Simulation summary

Formula & Symmetry & Theory & Remark & Energy of mixing from YGa2AlN4 and YGa2ScN4 in the P3m1 structure [meV/atom] \\
\hline
trigonal AlScGa4Y2N8 & P3m1 & revTPSS & doubtful: it includes the strain energy of another functional's geometry & 6.580 \\